crystal; symmetry; system; experiment; functional; remark; result
SnPb5S3Te3; #8; -; -; DFT (LDA); -; calculated band gap 0.32 eV
Ti3NbZn8; P3m1; -; -; DFT-PBEsol; -; "density of states within about 0.4 eV of the Fermi level 0.794 states/eV per atom; spin polarisation near the Fermi level -11.39 %; largest spin moment on one atom 0.887 μB"
NbMn3Ga2C2; P3m1; no spin; -; SOGGA; doubtful: it includes the strain energy of another functional's geometry; energy relative to the ferromagnetic start 119.6 meV per Mn atom
SnAsO4F; #12; -; -; HSEsol; -; calculated band gap 4.17 eV
BaScAl2O6; R-3; -; -; MACE-MPA-0 (machine-learned potential); -; "shear modulus (Hill average) 30.55 GPa; Young's modulus (Hill average) 82.23 GPa; elastic constant C11 172.6 GPa; elastic constant C12 60.38 GPa; elastic constant C13 46.44 GPa; elastic constant C33 151.3 GPa"
CdZn3O4; #166; -; -; SevenNet-l3i5 (machine-learned potential); -; volume 11.0 Å³ per atom
La2Hg6SiGe; #38; at the lattice parameters of La2Zn6SiGe; -; DFT-HSE06; -; density of states within about 0.2 eV of the Fermi level 0.171 states/eV per atom
Mo3Fe2; #123; -; -; DFT-PBEsol; -; "density of states within about 0.2 eV of the Fermi level 1.004 states/eV per atom; spin polarisation near the Fermi level 32.48 %; largest spin moment on one atom 1.934 μB"
BaMoO4; #88; under 16 GPa pressure; -; TASK; doubtful; mean electron mass 2.33 electron masses
MoSe2; P-6m2; at 1.5 GPa; MoSe2 (2H, P63/mmc) at ambient pressure: refractive index = 4.83 (at 750 nm, Kramers-Kronig reflectivity); mTASK; -; "onset of strong absorption (10 per μm) 1.946 eV; reflectance at 589 nm 36.48 %; refractive index at 589 nm 3.952; extinction coefficient at 589 nm 0.603; refractive index at 193 nm 1.815; extinction coefficient at 193 nm 2.226"
Zr2FeAl3; #194; -; -; MACE-MPA-0 (machine-learned potential); not the ground state; energy of formation -0.49 eV per atom
NaAlSiTe4; #82; -; -; vdW-DF2; -; calculated band gap 1.39 eV